Relaxed structures from a DFT study of Sr on Al's site in Ga7AlAs8 (F-43m)

They can include metastable forms and reference structures, such as a clean host or a free molecule. Learned potentials proposed many of the starting structures, and made any amorphous part.

A periodic cell (3 Al, 32 As, 28 Ga and 1 Sr atoms, charge +1), relaxed in DD-RSH-CAM:
64
Lattice="0 11.3396 0 -11.3396 0 0 0 0 11.3396" pbc="T T T"
Al -0.109 5.663 0.003
Ga -8.487 8.485 0.017
Ga -2.765 8.513 0.048
Al -5.62 11.334 0.003
As -10.006 4.23 1.33
As -7.1 1.399 1.389
As -1.395 1.404 1.403
As -4.146 4.293 1.351
As -7.025 7.098 1.413
As -9.889 9.914 1.42
As -4.235 9.923 1.412
As -1.394 7.085 1.489
Ga -5.396 2.724 2.706
Ga -8.518 5.62 2.666
Ga -0.009 2.828 2.834
Ga -8.488 11.318 2.849
Ga -2.764 11.286 2.823
Ga -2.858 5.722 2.912
Ga -11.245 8.47 2.865
Ga -5.552 8.461 2.874
As -7.34 3.714 3.72
As -10.008 1.323 4.237
As -7.026 9.923 4.237
As -4.136 1.376 4.274
As -1.396 4.264 4.255
As -9.774 7.037 4.298
As -1.394 9.846 4.251
As -4.354 6.969 4.366
Ga -8.54 2.678 5.623
Ga -2.858 8.423 5.614
Ga -5.642 0.014 5.657
Ga -2.842 2.915 5.719
Ga -11.307 5.675 5.66
Sr -6.722 5.653 5.678
Ga -8.518 8.668 5.715
Al -0.109 11.331 5.673
As -9.805 4.295 7.04
As -4.342 4.354 6.98
As -4.146 9.983 7.042
As -7.034 1.428 7.086
As -1.393 1.491 7.089
As -1.396 7.08 7.071
As -10.005 10.005 7.104
As -7.338 7.612 7.616
Ga -2.844 5.618 8.419
Ga -8.486 0.026 8.476
Ga -2.771 0.048 8.512
Ga -11.245 2.857 8.478
Ga -5.556 2.87 8.466
Ga -0.008 8.502 8.507
Ga -5.4 8.632 8.613
Ga -8.539 5.713 8.655
As -1.394 4.247 9.844
As -9.887 1.418 9.916
As -4.242 1.407 9.928
As -7.035 4.25 9.907
As -7.099 9.948 9.938
As -1.395 9.932 9.93
As -10.008 7.098 10.011
As -4.137 7.062 9.959
Ga -2.77 2.822 11.287
Ga -8.486 2.859 11.308
Ga -5.642 5.679 11.321
Ga -11.305 11.337 11.337

A periodic cell (3 Al, 32 As, 28 Ga and 1 Sr atoms, net moment 1 μB), relaxed in DD-RSH-CAM:
64
Lattice="0 11.3396 0 -11.3396 0 0 0 0 11.3396" pbc="T T T"
Ga -2.825 2.851 -0.001
Al -0.009 5.705 0.015
Ga -2.819 8.548 0.029
Al -5.659 11.264 0
As -7.085 1.355 1.334
As -1.411 1.438 1.419
As -9.943 4.271 1.373
As -4.218 4.303 1.408
As -1.406 7.109 1.421
As -7.042 7.153 1.382
As -9.924 9.937 1.411
As -4.239 9.941 1.458
Ga -5.638 2.781 2.694
Ga -8.582 5.835 2.732
Ga 0 2.858 2.832
Ga -0.013 8.541 2.84
Ga -8.495 11.337 2.827
Ga -2.84 0.052 2.856
Ga -2.849 5.764 2.873
Ga -5.604 8.492 2.888
As -7.644 3.81 3.67
As -10.026 1.315 4.234
As -1.402 4.291 4.24
As -7.066 9.944 4.25
As -4.255 1.502 4.287
As -4.332 7.014 4.329
As -9.919 7.158 4.282
As -1.471 9.911 4.256
Sr -5.942 4.896 5.649
Ga -2.891 8.462 5.637
Ga -5.656 0.022 5.664
Ga -8.654 2.735 5.651
Ga -2.723 2.836 5.71
Ga -11.322 5.688 5.664
Ga -8.47 8.554 5.716
Al -0.041 11.255 5.679
As -1.347 1.38 7.095
As -7.04 1.502 7.062
As -9.884 4.299 7.087
As -7.061 7.148 7.077
As -1.375 7.141 7.074
As -4.237 9.941 7.078
As -9.893 9.974 7.098
As -3.9 4.111 7.396
Ga -2.819 0.009 8.502
Ga -8.476 0.073 8.492
Ga -11.305 2.861 8.491
Ga -8.477 5.786 8.503
Ga -11.305 8.546 8.508
Ga -5.674 8.529 8.485
Ga -5.581 2.821 8.594
Ga -2.704 5.787 8.613
As -9.904 1.454 9.922
As -7.068 4.291 9.891
As -4.241 7.148 9.941
As -1.402 9.943 9.928
As -7.083 9.95 9.889
As -4.235 1.353 9.991
As -1.352 4.26 9.963
As -9.942 7.104 9.951
Ga -11.328 0.028 11.335
Ga -8.473 2.871 11.315
Ga -5.652 5.688 11.322
Ga -8.5 8.543 11.316

A periodic cell (3 Al, 32 As, 28 Ga and 1 Sr atoms, charge -1), relaxed in DD-RSH-CAM:
64
Lattice="0 11.3396 0 -11.3396 0 0 0 0 11.3396" pbc="T T T"
Ga -8.47 2.864 0.009
Ga -2.82 8.514 0
As -7.029 1.347 1.325
As -9.989 4.304 1.324
As -1.402 1.422 1.407
As -4.215 4.279 1.395
As -7.058 7.119 1.395
As -1.408 7.093 1.406
As -9.912 9.931 1.409
As -4.242 9.926 1.407
Ga -5.605 2.772 2.741
Ga -8.564 5.728 2.741
Ga -8.484 0.021 2.812
Ga -2.828 0.008 2.825
Ga -11.313 2.848 2.812
Ga -11.327 8.506 2.826
Ga -2.84 5.733 2.854
Ga -5.603 8.493 2.853
As -7.759 3.575 3.53
As -10.039 1.294 4.248
As -1.398 4.261 4.228
As -7.073 9.936 4.229
As -1.469 9.866 4.234
As -4.209 1.447 4.272
As -4.315 7.02 4.286
As -9.887 7.125 4.272
Sr -6.236 5.103 5.452
Ga -5.658 0.011 5.647
Ga -8.627 2.709 5.647
Ga -11.324 5.676 5.646
Ga -2.891 8.441 5.629
Ga -2.757 2.835 5.711
Ga -8.5 8.578 5.712
Al -0.083 11.253 5.658
As -1.353 1.396 7.088
As -7.046 1.461 7.071
As -4.116 4.216 7.14
As -9.873 4.292 7.072
As -1.4 7.1 7.069
As -7.118 7.221 7.142
As -4.234 9.932 7.067
As -9.94 9.982 7.087
Ga -8.488 0.045 8.488
Ga -2.815 0.009 8.488
Ga -11.289 2.849 8.487
Ga -5.566 2.844 8.52
Ga -2.797 5.679 8.507
Ga -8.489 5.769 8.521
Ga -11.324 8.52 8.488
Ga -5.654 8.538 8.509
As -9.891 1.445 9.929
As -4.241 1.369 9.948
As -1.406 4.24 9.892
As -7.069 4.265 9.886
As -9.966 7.092 9.948
As -4.232 7.101 9.914
As -7.094 9.929 9.893
As -1.406 9.928 9.911
Ga -11.324 0.009 11.322
Ga -2.822 2.83 11.321
Ga -5.662 5.674 11.317
Al -0.071 5.676 11.296
Ga -8.505 8.512 11.32
Al -5.657 11.264 11.296

A periodic cell (3 Al, 32 As, 28 Ga and 1 Sr atoms, charge +1), relaxed in HSE06:
64
Lattice="0 11.3396 0 -11.3396 0 0 0 0 11.3396" pbc="T T T"
Al -0.097 5.664 0.002
Ga -8.489 8.486 0.018
Ga -2.771 8.513 0.043
Al -5.62 11.335 0.002
As -9.999 4.228 1.337
As -7.105 1.401 1.392
As -1.394 1.405 1.404
As -4.153 4.288 1.355
As -7.028 7.096 1.412
As -9.891 9.914 1.42
As -4.231 9.924 1.412
As -1.395 7.087 1.478
Ga -5.407 2.73 2.713
Ga -8.52 5.622 2.671
Ga -0.009 2.829 2.834
Ga -8.49 11.317 2.849
Ga -2.771 11.292 2.823
Ga -2.85 5.72 2.9
Ga -11.259 8.477 2.859
Ga -5.555 8.469 2.867
As -7.34 3.724 3.728
As -10 1.331 4.234
As -7.029 9.923 4.239
As -1.396 9.857 4.248
As -4.145 1.378 4.272
As -1.398 4.263 4.255
As -9.79 7.042 4.292
As -4.33 6.992 4.343
Ga -8.537 2.683 5.625
Ga -2.85 8.435 5.616
Ga -5.643 0.012 5.657
Ga -2.835 2.904 5.717
Ga -11.31 5.673 5.661
Sr -6.674 5.653 5.678
Ga -8.519 8.662 5.713
Al -0.096 11.332 5.672
As -9.817 4.29 7.045
As -4.319 4.332 7.002
As -4.154 9.979 7.047
As -7.036 1.425 7.086
As -1.395 1.48 7.091
As -1.397 7.079 7.072
As -9.998 9.998 7.107
As -7.338 7.603 7.606
Ga -2.837 5.62 8.431
Ga -8.488 0.026 8.478
Ga -2.776 0.043 8.513
Ga -11.259 2.853 8.482
Ga -5.56 2.864 8.472
Ga -0.008 8.502 8.506
Ga -8.537 5.711 8.65
Ga -5.411 8.624 8.607
As -9.89 1.419 9.915
As -4.238 1.408 9.928
As -1.396 4.244 9.854
As -7.037 4.25 9.91
As -7.104 9.945 9.937
As -1.395 9.931 9.93
As -9.999 7.101 10.003
As -4.146 7.065 9.957
Ga -2.775 2.821 11.292
Ga -8.489 2.857 11.308
Ga -5.643 5.678 11.322
Ga -11.306 11.337 11.337

A periodic cell (3 Al, 32 As, 28 Ga and 1 Sr atoms, atomic moments summing to 0.6 μB), relaxed in HSE06:
64
Lattice="0 11.3396 0 -11.3396 0 0 0 0 11.3396" pbc="T T T"
Al -0.002 5.704 0.018
Ga -2.819 8.545 0.027
Al -5.658 11.27 0.001
As -7.087 1.36 1.34
As -1.412 1.437 1.419
As -9.937 4.266 1.381
As -4.22 4.3 1.404
As -7.045 7.149 1.381
As -1.407 7.109 1.421
As -9.924 9.937 1.411
As -4.238 9.938 1.454
Ga -5.638 2.783 2.696
Ga -8.577 5.831 2.737
Ga -0.001 2.856 2.832
Ga -0.014 8.54 2.838
Ga -8.496 11.337 2.826
Ga -2.837 0.045 2.852
Ga -2.844 5.759 2.868
Ga -5.609 8.498 2.881
As -7.635 3.816 3.679
As -10.017 1.324 4.233
As -1.401 4.288 4.243
As -4.252 1.494 4.283
As -4.311 7.036 4.309
As -9.922 7.154 4.279
As -7.069 9.945 4.252
As -1.464 9.913 4.254
Sr -5.94 4.927 5.644
Ga -2.882 8.471 5.638
Ga -5.655 0.021 5.665
Ga -8.65 2.74 5.654
Ga -2.726 2.835 5.711
Ga -11.325 5.689 5.666
Ga -8.474 8.552 5.714
Al -0.035 11.261 5.679
As -1.351 1.381 7.095
As -7.045 1.491 7.065
As -9.892 4.296 7.088
As -1.379 7.138 7.079
As -7.077 7.157 7.093
As -4.237 9.942 7.081
As -9.894 9.967 7.099
As -3.913 4.109 7.386
Ga -2.818 0.011 8.503
Ga -8.48 0.062 8.495
Ga -11.31 2.859 8.495
Ga -8.482 5.781 8.508
Ga -11.307 8.545 8.509
Ga -5.675 8.531 8.488
Ga -5.583 2.819 8.588
Ga -2.711 5.774 8.606
As -9.905 1.451 9.92
As -7.067 4.288 9.894
As -9.94 7.108 9.949
As -4.237 7.145 9.938
As -7.083 9.948 9.894
As -1.402 9.943 9.929
As -4.234 1.359 9.987
As -1.353 4.262 9.965
Ga -11.328 0.028 11.335
Ga -8.475 2.868 11.314
Ga -2.822 2.85 11.337
Ga -5.652 5.689 11.32
Ga -8.501 8.543 11.317

A periodic cell (3 Al, 32 As, 28 Ga and 1 Sr atoms, charge -1), relaxed in HSE06:
64
Lattice="0 11.3396 0 -11.3396 0 0 0 0 11.3396" pbc="T T T"
Ga -8.474 2.86 0.004
Ga -2.82 8.515 0
As -7.034 1.352 1.33
As -9.983 4.298 1.329
As -1.403 1.421 1.405
As -4.217 4.275 1.393
As -7.062 7.117 1.393
As -1.41 7.093 1.405
As -9.913 9.93 1.407
As -4.241 9.925 1.406
Ga -5.608 2.775 2.744
Ga -8.562 5.725 2.743
Ga -8.487 0.019 2.811
Ga -2.826 0.005 2.822
Ga -11.315 2.846 2.811
Ga -2.836 5.728 2.849
Ga -11.33 8.508 2.822
Ga -5.608 8.497 2.849
As -7.752 3.582 3.541
As -10.029 1.304 4.247
As -1.398 4.258 4.231
As -7.076 9.937 4.232
As -1.463 9.872 4.232
As -4.21 1.442 4.266
As -4.295 7.04 4.269
As -9.893 7.125 4.266
Sr -6.221 5.117 5.45
Ga -5.657 0.009 5.648
Ga -11.326 5.678 5.647
Ga -2.881 8.451 5.63
Ga -8.621 2.714 5.651
Ga -2.763 2.833 5.71
Ga -8.502 8.572 5.71
Al -0.076 11.26 5.658
As -1.359 1.397 7.087
As -7.05 1.451 7.073
As -4.116 4.205 7.148
As -9.883 4.287 7.073
As -1.402 7.099 7.072
As -7.129 7.221 7.15
As -4.235 9.931 7.071
As -9.938 9.976 7.085
Ga -8.489 0.037 8.49
Ga -2.815 0.01 8.488
Ga -11.298 2.847 8.489
Ga -5.571 2.838 8.522
Ga -2.8 5.675 8.506
Ga -8.494 5.764 8.523
Ga -11.323 8.521 8.489
Ga -5.659 8.536 8.508
As -9.895 1.442 9.923
As -4.237 1.372 9.945
As -1.408 4.243 9.894
As -7.068 4.265 9.889
As -9.963 7.096 9.945
As -4.232 7.102 9.913
As -7.092 9.928 9.895
As -1.407 9.928 9.91
Ga -11.325 0.008 11.322
Ga -2.821 2.83 11.32
Ga -5.66 5.675 11.317
Al -0.064 5.676 11.298
Ga -8.505 8.514 11.319
Al -5.658 11.271 11.299

A periodic cell (3 Al, 32 As, 28 Ga and 1 Sr atoms, charge +1), relaxed in DD-RSH-CAM:
64
Lattice="0 11.3396 0 -11.3396 0 0 0 0 11.3396" pbc="T T T"
Ga -8.577 8.42 0
Ga -2.735 8.582 0.007
Al -5.666 11.328 0.011
Al -0.121 5.631 0.075
As -4.176 4.257 1.347
As -7.137 1.386 1.416
As -1.338 1.408 1.403
As -9.965 4.237 1.397
As -7.005 7.134 1.4
As -9.894 9.943 1.396
As -4.227 9.938 1.396
As -1.46 7.082 1.488
Ga -5.441 2.717 2.724
Ga -8.438 5.67 2.712
Ga -11.329 8.562 2.777
Ga -2.748 11.329 2.763
Ga -11.322 2.773 2.898
Ga -2.933 5.683 2.928
Ga -5.473 8.428 2.905
Ga -8.563 11.33 2.914
As -7.362 3.724 3.761
As -1.372 4.28 4.212
As -9.805 7.094 4.249
As -6.991 9.935 4.201
As -10.043 1.294 4.329
As -4.124 1.39 4.262
As -1.464 9.851 4.254
As -4.392 6.918 4.418
Ga -11.322 5.694 5.63
Ga -5.649 0.015 5.657
Ga -8.598 2.705 5.662
Ga -2.757 2.927 5.673
Ga -2.937 8.414 5.651
Ga -8.426 8.629 5.666
Al -0.142 11.265 5.713
Sr -6.694 5.567 5.781
As -9.864 4.319 7.022
As -4.22 4.387 6.956
As -1.4 7.092 7.019
As -7.003 1.481 7.066
As -1.412 1.459 7.098
As -9.943 9.969 7.069
As -4.173 9.994 7.084
As -7.366 7.588 7.623
Ga -8.422 0.019 8.426
Ga -11.309 2.902 8.441
Ga -5.461 2.928 8.412
Ga -2.763 5.666 8.426
Ga -11.321 8.441 8.419
Ga -2.748 0.017 8.584
Ga -8.598 5.679 8.637
Ga -5.436 8.613 8.623
As -4.254 1.399 9.942
As -9.856 1.469 9.872
As -1.406 4.247 9.887
As -7.005 4.272 9.86
As -1.314 9.91 9.89
As -10.07 7.036 10.001
As -4.123 7.082 9.958
As -7.138 9.919 9.954
Ga -11.291 0.019 11.307
Ga -2.75 2.762 11.321
Ga -8.429 2.919 11.325
Ga -5.653 5.682 11.323

A periodic cell (3 Al, 32 As, 28 Ga and 1 Sr atoms, atomic moments summing to 0.6 μB), relaxed in DD-RSH-CAM with forces of up to 0.12 eV/Å left:
64
Lattice="0 11.3396 0 -11.3396 0 0 0 0 11.3396" pbc="T T T"
Al -0.049 5.646 0.037
Ga -2.764 8.586 0.011
Al -5.67 11.223 0.024
As -7.107 1.326 1.343
As -1.391 1.457 1.387
As -9.958 4.246 1.41
As -4.262 4.254 1.412
As -1.436 7.082 1.429
As -7.083 7.164 1.353
As -9.931 10.002 1.414
As -4.249 9.89 1.472
Ga -5.669 2.723 2.722
Ga -8.619 5.875 2.725
Ga -2.761 0.01 2.766
Ga -0.013 8.581 2.763
Ga -8.545 0.014 2.896
Ga -11.334 2.781 2.899
Ga -2.919 5.701 2.903
Ga -5.648 8.412 2.914
As -7.596 3.888 3.712
As -1.375 4.31 4.227
As -1.482 9.873 4.248
As -7.045 9.958 4.222
As -10.025 1.303 4.316
As -4.2 1.477 4.253
As -9.933 7.212 4.263
As -4.381 6.949 4.369
Ga -5.642 0.015 5.644
Ga -2.927 8.404 5.646
Ga -8.625 2.755 5.656
Ga -2.727 2.91 5.675
Ga -11.315 5.698 5.668
Ga -8.421 8.589 5.68
Al -0.059 11.207 5.683
Sr -5.906 4.814 5.775
As -1.327 1.423 7.027
As -7.032 1.475 7.027
As -4.206 9.96 7.038
As -9.827 4.366 7.094
As -7.031 7.169 7.053
As -1.356 7.168 7.083
As -9.892 9.942 7.09
As -3.841 4.027 7.515
Ga -8.439 0.031 8.436
Ga -2.751 0.017 8.414
Ga -11.317 2.932 8.425
Ga -5.665 8.597 8.427
Ga -5.639 2.738 8.613
Ga -8.416 5.889 8.577
Ga -2.72 5.87 8.617
Ga -11.316 8.587 8.573
As -9.871 1.494 9.867
As -7.038 4.31 9.887
As -4.255 7.209 9.939
As -7.091 9.941 9.885
As -1.393 10 9.922
As -4.253 1.266 9.956
As -1.414 4.242 9.953
As -9.982 7.103 10.003
Ga -11.308 0.06 11.314
Ga -2.913 2.776 11.327
Ga -8.432 2.919 11.329
Ga -5.649 5.691 11.331
Ga -8.572 8.597 11.327

A periodic cell (3 Al, 32 As, 28 Ga and 1 Sr atoms, charge -1), relaxed in DD-RSH-CAM:
64
Lattice="0 11.3396 0 -11.3396 0 0 0 0 11.3396" pbc="T T T"
Ga -2.755 8.586 0.004
Al -5.684 11.212 0.002
As -7.06 1.346 1.3
As -10 4.289 1.299
As -1.413 1.403 1.363
As -4.252 4.243 1.412
As -7.097 7.087 1.406
As -1.448 7.083 1.436
As -9.941 9.93 1.353
As -4.26 9.882 1.446
Ga -8.56 0.015 2.746
Ga -5.653 2.726 2.738
Ga -11.328 2.79 2.749
Ga -8.616 5.691 2.734
Ga -0.007 8.564 2.774
Ga -2.785 11.335 2.775
Ga -2.92 5.691 2.913
Ga -5.65 8.416 2.915
As -7.733 3.611 3.584
As -10.039 1.306 4.228
As -1.357 4.278 4.188
As -9.891 7.165 4.248
As -7.068 9.983 4.18
As -4.179 1.453 4.25
As -1.495 9.85 4.25
As -4.389 6.949 4.364
Ga -5.649 0.013 5.644
Sr -6.281 5.029 5.638
Al -0.083 11.261 5.619
Ga -8.627 2.715 5.663
Ga -2.736 2.919 5.671
Ga -11.317 5.688 5.652
Ga -2.941 8.4 5.656
Ga -8.424 8.604 5.667
As -1.332 1.443 7.022
As -9.903 10.002 7.02
As -6.999 1.481 7.069
As -9.821 4.357 7.085
As -1.413 7.091 7.075
As -4.243 9.934 7.078
As -4.059 4.213 7.21
As -7.064 7.295 7.159
Ga -8.426 0.025 8.431
Ga -2.74 0.008 8.404
Ga -11.308 2.923 8.428
Ga -11.328 8.587 8.403
Ga -5.462 2.766 8.58
Ga -2.744 5.681 8.602
Ga -8.412 5.873 8.583
Ga -5.658 8.603 8.602
As -9.863 1.479 9.866
As -6.996 4.282 9.858
As -10.044 7.089 9.914
As -1.371 9.96 9.869
As -4.222 1.239 9.958
As -1.425 4.189 9.956
As -4.205 7.14 9.957
As -7.156 9.913 9.956
Ga -11.315 0.032 11.287
Ga -2.917 2.754 11.333
Ga -8.424 2.925 11.315
Ga -5.655 5.679 11.337
Al -0.109 5.671 11.318
Ga -8.59 8.418 11.329

A periodic cell (4 Al, 32 As and 28 Ga atoms), relaxed in DD-RSH-CAM with forces of up to 0.11 eV/Å left:
64
Lattice="0 11.3396 0 -11.3396 0 0 0 0 11.3396" pbc="T T T"
Al -0.032 5.693 0.039
As -1.425 1.399 1.335
As -7.012 1.436 1.357
As -4.321 4.19 1.413
As -9.915 4.274 1.396
As -7.157 7.021 1.395
As -1.396 7.146 1.445
As -9.93 9.918 1.411
As -4.245 9.931 1.383
Ga -11.335 2.769 2.737
Ga -2.9 5.666 2.734
Ga -5.674 8.424 2.733
Ga -8.418 11.338 2.729
Ga -2.772 11.334 2.769
Ga -5.666 2.752 2.925
Ga -8.585 5.667 2.917
Ga -0.001 8.586 2.918
As -1.376 4.285 4.142
As -9.894 1.402 4.173
As -4.311 7.023 4.206
As -7.012 9.931 4.166
As -4.157 1.411 4.28
As -7.095 4.253 4.271
As -9.906 7.154 4.312
As -1.469 9.932 4.309
Al -11.327 0.048 5.615
Ga -8.605 2.915 5.651
Ga -2.74 2.932 5.66
Al -5.688 5.656 5.699
Ga -0.006 5.678 5.654
Ga -2.934 8.421 5.661
Ga -8.404 8.592 5.662
Ga -5.646 11.336 5.651
As -7.108 1.448 6.972
As -9.883 9.995 7.015
As -1.334 1.488 7.065
As -9.973 4.285 7.116
As -4.207 4.289 7.094
As -7.099 7.077 7.112
As -1.432 7.089 7.069
As -4.281 9.883 7.106
Ga -8.417 0.013 8.431
Ga -2.751 0.003 8.394
Ga -5.657 2.766 8.401
Ga -11.331 8.59 8.394
Ga -11.332 2.896 8.602
Ga -8.579 5.683 8.56
Ga -2.76 5.673 8.584
Ga -5.663 8.424 8.587
As -4.265 1.339 9.831
As -7.033 4.265 9.834
As -9.835 1.444 9.921
As -10.034 7.097 9.892
As -7.125 9.873 9.929
As -1.366 9.967 9.858
As -1.444 4.23 10.025
As -4.185 7.091 9.988
Ga -11.307 0.007 11.311
Ga -2.945 2.749 11.325
Ga -8.41 2.926 11.33
Ga -5.673 5.663 11.329
Ga -8.594 8.426 11.331
Ga -2.745 8.593 11.332
Al -5.668 11.297 11.278
